hydrogen interstitial in low-density a-InGaZnO4 with a density of 5.53 g cm⁻³, charge +1 (hydroxyl), O–Ga bond length 1.90 Å, O–Zn 2.10 and 2.13 Å, H to next O 1.83 Å
functional: r2SCAN
remark: a learned potential made the glass; this method's wavenumbers just missed their lab check
harmonic O–H stretch wavenumber: 3196 1/cm
d_O-H: 0.993 Å
Bader charge on H: 0.62 e

adsorption of N2 on fluorinated anatase TiO2(101) bearing 5.2 terminal and 5.2 bridging F per nm², molecular adsorbate, areal density 0.86 nm⁻²
functional: r2SCAN+rVV10
nearest nonbonded approach of adsorbate N to surface Ti: 3.82 Å
largest Δd(N-N) on adsorption: 0.000 Å

α-cristobalite SiO2(101) with 4.9 Q³ silanols/nm², O atom (in Cl3HMoO2; bonded to O and Mo) of the adsorbed product of the step O-MoCl4* + H2O2 → O-MoCl3(OOH)* + HCl (earlier: MoCl5 binds at O-H and loses Cl as HCl), coverage 0.61 × 10¹⁴ cm⁻²
functional: r2SCAN ΔSCF on r2SCAN+rVV10 geometries
remark: not checked against measurements; the product may have lower forms
O 1s CLS, initial-state component, relative to O bonded to H and O in H2O2(g): 1.54 eV

elementary step SiH2Cl2* → SiHCl2* + H* on CoSi2(111) (Si termination) with 1,4-diisopropyl-1,4-diazabutadiene pre-adsorbed at 0.7 per nm², 1.49 nm² cell, iPr-dad: 1,4-diisopropyl-1,4-diazabutadiene
functional: optB88-vdW//rev-vdW-DF2
remark: the same calculation in rev-vdW-DF2 missed its lab check on clean surfaces' barriers; the saddle is mainly another motion than the bond's breaking; the clean surface's cell may differ in width; the clean surface's value is doubtful
coverage-induced shift of the transition-state energy from its clean-surface value, both relative to the gas phase: -0.08 eV

amorphous Ga2O3, H atom (neighbours Ga at 1.54 Å (which has 3 O); nearest O at 2.45 and 2.63 Å) at an O vacancy holding one H (charge -1; as H on metal; the missing O was bonded to 3 Ga; nearest metals Ga at 1.7 Å, Ga at 1.9 Å, Ga at 2.1 Å, Ga at 3.1 Å and Ga at 3.3 Å)
functional: r2SCAN
remark: such values missed their lab check, which had only other elements; a learned potential made the glass; metals trap two of the electrons; includes a lasting rearrangement of the glass
C_Q (e²qQ/h) of ²H: 0.082 MHz
asymmetry parameter of the nuclear quadrupole interaction: 0.10

Ni2Si (space group Pnma), interstitial magnesium (Mg(i)) diffusion, lattice constants ordered as b < a < c
functional: RPBE on r2SCAN geometries
remark: not checked against measurements; the whole cell distorts, so it may depend on the cell's size
activation energy for migration in the [010] direction: 1.23 eV
barrier to long-range 3D migration: 1.65 eV
solution energy at the highest saddle point, relative to bulk Mg: 4.65 eV

amorphous In-Ga mixed oxide with a molar In-to-Ga ratio of 2:1, In atom (neighbours O at 2.09, 2.12, 2.18 and 2.21 Å; H at 1.81 Å; nearest metal Ga at 3.20 Å; 1.81 Å from the defect) at an O vacancy holding two H (charge 0; as two H on metals; the missing O was bonded to 2 In and 2 Ga; nearest metals In at 1.9 Å, Ga at 2.1 Å, In at 2.1 Å, Ga at 2.9 Å and Ga at 3.4 Å)
functional: HSE06 on r2SCAN geometries
remark: such values missed their lab check, which had only other elements; a learned potential made the glass; includes a lasting rearrangement of the glass
¹¹⁵In NQCC (C_Q): -171 MHz
asymmetry parameter of the nuclear quadrupole interaction: 0.52

ordered In0.25Al0.75P (space group P-43m), Se(P) defect, alloy with ordered site occupancies, growth conditions best suited to forming the defect, μ_Se − μ_Se(elemental) = -0.83 eV, μ_P − μ_P(elemental) = -0.22 eV
functional: r2SCAN with HSE06 band edges + a hydrogenic model with r2SCAN's band mass
remark: not checked against measurements
formation energy at the VBM for charge state 0: 1.39 eV